Calculated properties

compound & symmetry & case & method & remark & net spin moment [μB/atom] & experimental value \\
\hline
manganese tungstate & #13 & +4.5% biaxial strain in (100), no Poisson relaxation & PBEsol & - & 0.8 & - \\
CrNbCSi & R3m & at 3 GPa & PBEsol & - & 0.1 & - \\
neodymium oxide & #164 & - & PBEsol & - & 1.2 & - \\
MgMnOS & Cm & - & PBEsol & - & 0.0 & - \\
NbReS4 & P-6m2 & - & PBE & - & 0.0 & - \\
Ni$_{3}$Cr & #166 & (0001) plane strained biaxially by -3.6% & PBE & - & 0.3 & - \\
Fe2RhO4 & Fd-3m & - & PBE+U & - & 1.0 & - \\
Pd2NiP & I-4 & - & PBE & - & 0.0 & - \\
Sc2BiFeO6 & Cm & - & PBE+U & - & 0.5 & - \\
Ni$_{4}$Pd$_{2}$Co$_{3}$Fe$_{3}$ & #8 & - & PW91 & - & 1.4 & - \\
NiFe$_{5}$ & #65 & +6.75% [100]/[010] shear strain & PBE & - & 2.2 & - \\
face-centered cubic cobalt & - & - & r2SCAN & - & 1.8 & saturation moment per atom 1.7 μB (fcc, bulk phase value) \\
V3InO6 & R3 & spins alternating (10-10) planes & PBE & - & 0.0 & - \\
Ni$_{7}$Co$_{2}$Fe$_{2}$Mn & #38 & (001) plane strained biaxially by -1.2% & PBEsol & - & 1.3 & - \\
NiCo$_{5}$Ru & #8 & +2.4% [010] uniaxial strain & PBE & - & 1.3 & - \\
rhenium hexachloride & #148 & - & rev-vdW-DF2 & - & 0.1 & - \\
Sn$_{2}$Al$_{2}$FeMn & #115 & - & LDA & - & 0.4 & - \\
BaSrCoNiO5 & Pmmm & - & LDA & - & 0.4 & - \\
ReNbS$_{2}$Se$_{2}$ & #156 & - & PBE+D3(BJ) & - & 0.0 & - \\
NiBrI & R3m & +2% biaxial strain in the (0001) plane, other dimensions held & rev-vdW-DF2 & - & 0.0 & - \\
vanadyl molybdate & - & isolated sheet & r2SCAN & doubtful & 0.1 & - \\
V$_{2}$PbO$_{4}$ & #65 & - & r2SCAN & - & 0.6 & - \\
VTi$_{3}$O$_{8}$ & #71 & -0.5% [010] uniaxial strain & PBE & - & 0.1 & - \\
PdIrFe$_{2}$ & #123 & (001) plane strained biaxially by +1.6% & revPBE & - & 0.0 & - \\
Pd$_{2}$CoFe & #225 & - & PBEsol & - & 1.4 & - \\
NiCuRbF$_{6}$ & #15 & - & PBE+U & - & 0.0 & - \\
Na2FeO3 & Cmc21 & +0.5% biaxial strain in the (001) plane & PBE0 & - & 0.0 & - \\
Pd$_{6}$PtFe$_{7}$ & #123 & - & PW91 & - & 1.7 & - \\
Al$_{5}$Pt$_{3}$Co$_{2}$ & #65 & - & r2SCAN & - & 0.2 & - \\
RuTiNb$_{2}$O$_{8}$ & #10 & - & TPSS & - & 0.0 & - \\
Na4CuPdF8 & P-1 & +2.4% biaxial strain in the (001) plane & r2SCAN & - & 0.1 & - \\
PdCo$_{3}$B$_{2}$ & #42 & FM & PBEsol & doubtful & 0.5 & - \\